Calculated properties

barium manganese tetrafluoride (Cmc2_1), Ni atom occupying a Mn lattice site, 1 in 4
functional: HISS
remark: not the ground state
calculated widest gap near the Fermi level: 5.741 eV
calculated gap between filled and empty levels: 5.741 eV
net spin moment of the cell: 17 μB
largest spin moment on one atom: 4.443 μB

CaTiN2 (Pmmn), P atom occupying a N lattice site (6-fold site), 1 in 16
functional: r²SCAN
lattice constant a: 3.747 Å
lattice constant b: 3.851 Å
lattice constant c: 7.706 Å
mean distance from the doped site to its nearest neighbour: 2.273 Å
change in volume per atom: 4.074 %

MgPb3S2Se2 (R3m), (11-20) surface, 4.1 Å film
functional: HSE
calculated smallest direct gap: 3.005 eV

Pb5CdS6 (C2/m), (010) surface, 12.3 Å film
functional: MACE-MPA-0 (machine-learned potential)
surface energy: 0.25 J/m2

clausthalite (lead monoselenide), Na atom occupying a Pb lattice site, 12.5% Na
functional: HSE
calculated widest gap near the Fermi level: 0.511 eV
calculated gap between filled and empty levels: 0.000 eV
measured: undoped PbSe (cubic, Fm-3m): band gap 0.28 eV

BaSrTiSnO6 (F-43m)
functional: rigid-ion Morse (force field)
shear modulus (Hill average): 90.58 GPa
Young's modulus (Hill average): 228.6 GPa
highest zone-centre vibration of the computed cell: 832.7 cm⁻¹
Poisson's ratio (Hill average): 0.262
longitudinal speed of sound in a polycrystal: 6.734 km/s
transverse speed of sound in a polycrystal: 3.825 km/s

Co3Ag2Cu2 (R3m), (11-20) surface, 5.2 Å film
functional: EAM (force field)
surface energy: 1.50 J/m2

Y2Fe3Si (P6_3/mmc)
functional: r²SCAN
density of states within about 0.4 eV of the Fermi level: 0.820 states/eV per atom
spin polarisation near the Fermi level: -63.36 %
largest spin moment on one atom: 2.628 μB

Sn7Ge3Si4 (P1)
functional: AM05
density of states within about 0.4 eV of the Fermi level: 0.170 states/eV per atom

Ba3NiO4 (R-3c), Cr substituting for Ni, 1 in 4
functional: EV93
net spin moment of the cell: 8.005 μB
largest spin moment on one atom: 1.972 μB

Y6InTe5 (C2/m), neutral Y-site vacancy (site 1 of 2), 36-atom cell
functional: MS-PBEl
density of states within about 0.4 eV of the Fermi level: 0.362 states/eV per atom

Na3InP2O8 (C2/m), Si atom occupying a P lattice site, 1 in 8
functional: r2SCAN0
calculated gap between filled and empty levels: 3.557 eV
net spin moment of the cell: 1 μB
largest spin moment on one atom: 0.737 μB

InGa3Al2N6 (P31m), (10-10) surface, 9.6 Å film
functional: r2SCAN+rVV10
surface energy: 2.37 J/m2

Al7As6Sb (R3m)
functional: GGA-PBEsol
calculated widest gap near the Fermi level: 0.426 eV
calculated gap between filled and empty levels: 0.426 eV

Ti3Pd2 (P4/mmm)
functional: HSEsol
calculated band gap: 0.00 eV

Zn5S2SeTe2 (R3m), neutral Te-site vacancy (site 2 of 2), 40-atom cell
functional: HSE
calculated widest gap near the Fermi level: 1.372 eV
calculated gap between filled and empty levels: 1.372 eV